Simulation summary

At the DFT-PBEsol level, IrAlO4 (I41md) (+2% uniaxial strain along [110]) shows a density of states within about 0.4 eV of the Fermi energy of 0.346 states/eV per atom, a total energy per atom referenced to zero strain of 1.863 meV atom⁻¹ and a σ (uniaxial, tension positive) of 3.278 GPa. At the DFT-r2SCAN level, Sn3PtS7Te (R3m) (+1% uniaxial strain along [0001]) (remark: doubtful) shows an electron effective mass of 0.55 m0. According to DFT-PBEsol, MgCs2SiTeSe3 (Cm) has an average nearest-neighbor distance at the 14-coordinate Cs site of 3.858 Å. According to TPSS, Al3BN3P (Cm) has a density of states within about 0.2 eV of the Fermi energy of 0.026 states/eV per atom. At the BEEF-vdW level, Ta3TiRh4Cu16 (P-43m) (at 2 GPa) shows a density of states within about 0.4 eV of the Fermi energy of 0.468 states/eV per atom. At the MS0 level, PbSnS2 (Amm2) (-0.5% biaxial strain in the (001) plane) (remark: doubtful) shows a harmonic mean of the directional hole effective masses of 0.198 m0. According to DFT-r2SCAN, GaAl3N2P2 (P3m1) (-1.5% biaxial strain in the (11-20) plane) has a perpendicular strain ε_⊥ along the (11-20) normal of 1.163 %. At the PET-OMAD-S+D3(BJ) (machine-learned potential) level, Mg3Cd2S2Te3 (Cm) shows an incompressibility of 46 GPa. At the DFT-HSE06 level, TlC4O2F2 (P-1) (+1.5% uniaxial strain along [010], other dimensions held) (remark: doubtful: it relaxed to a cell whose proportions differ from the given one's by over 8%) shows a calculated VBM–CBM gap of 4.47 eV. According to DFT-HSE06, Ta2WO8 (P1) (on the lattice of V2WO8) has a calculated VBM–CBM gap of 1.52 eV. According to r²SCAN+D3(BJ), HfZrTiSe6 (Cm) has an average nearest-neighbor distance at the 3-coordinate Se site of 2.635 Å. At the r²SCAN+rVV10 level, Zr4SnC2Se (P-6m2) shows an average volume per atom of 17.2 A^3/atom. According to DFT-r2SCAN, Cs3RuO4 (I4/mmm) has a density of states within about 0.2 eV of the Fermi energy of 0.647 states/eV per atom, a degree of spin polarisation around E_F of 100 % and a highest spin magnetic moment among all atomic sites of 0.662 Bohr magnetons. At the DFT-r2SCAN level, K2PuCl6 (C2/m) shows a net magnetization of 0.44 μB/atom. At the MACE-MPA-0 (machine-learned potential) level, SrCuNi2F8 (Cmmm) (remark: without LO-TO splitting) shows a highest Γ-point phonon frequency of 436 1/cm. According to DFT-HSE06, Rh4Zn3Sb (I4/mmm) has a calculated VBM–CBM gap of 0.00 eV. At the DFT-HSE06 level, CdPb4Se5 (I4/mmm) shows an average volume per atom of 28.4 A^3/atom. At the HSEsol level, CaFeRhP2 (C2) shows a calculated VBM–CBM gap of 0.00 eV. At the DFT-PBEsol level, TiCo2As2 (P-3m1) shows an average volume per atom of 14.3 A^3/atom. At the TPSS level, D1a WNi4 shows a density of states within about 0.2 eV of the Fermi energy of 0.932 states/eV per atom. At the DFT-r2SCAN level, HfNi2Ru4Zn (Amm2) (-1.5% biaxial strain in the (001) plane) shows a maximum distance from Hf to its first-shell neighbors of 2.746 Å and a perpendicular strain ε_⊥ along the (001) normal of 1.849 %. At the DFT-PBEsol level, K2RuH6 (P-3m1) shows an energy at which optical absorption first reaches 10 per micrometre of 2.037 eV, a reflectivity R(λ = 589 nm) of 29.43 %, a refractive index at 589 nm of 3.234, an extinction coefficient κ (λ = 589 nm) of 0.634, a refractive index at 193 nm of 1.586 and an extinction coefficient κ (λ = 193 nm) of 1.337. At the DFT-HSE06 level, ordered Ga2S0.5Se2.5 (C2/m) (remark: doubtful: it includes the strain energy of another functional's geometry) shows a formation energy of -0.44 eV atom⁻¹. At the DFT-PBEsol level, PtPd2Cu9 (P4/mmm) (-2% uniaxial strain along [100]) shows an average volume per atom of 12.2 A^3/atom. At the SevenNet-0 (machine-learned potential) level, Y2ZnSi (P4/mmm) shows a lowest zone-centre optic mode frequency (negative when imaginary) of 74.24 1/cm. At the TASK level, In3Ga5P6As2 (R3m) shows a calculated lowest direct band-gap energy E_dir of 1.134 eV. According to DFT-r2SCAN, Sr2As2O2Se3 (C2/m) has an average volume per atom of 22.3 A^3/atom. At the DFT-r2SCAN level, MnPd8 (I4/mmm) shows an average volume per atom of 14.9 A^3/atom. At the DFT-HSE06 level, La6InPb2 (P-62m) shows a density of states within about 0.2 eV of the Fermi energy of 1.035 states/eV per atom. According to DFT-r2SCAN, TiPt2CoGe2 (P-6m2) (remark: doubtful) has a lowest zone-centre optic mode frequency (negative when imaginary) of -520.8 1/cm. At the DFT-HSE06 level, Sc2Te3 (Fddd) shows a calculated lowest direct band-gap energy E_dir of 0.682 eV. At the r²SCAN+D3(BJ) level, SiCl4 (I-43m) (at 0.5 GPa) shows an energy at which optical absorption first reaches 10 per micrometre of 6.948 eV, a reflectivity R(λ = 589 nm) of 6.299 %, a refractive index at 589 nm of 1.670, an extinction coefficient κ (λ = 589 nm) of 0.000, a refractive index at 193 nm of 2.036 and an extinction coefficient κ (λ = 193 nm) of 0.001.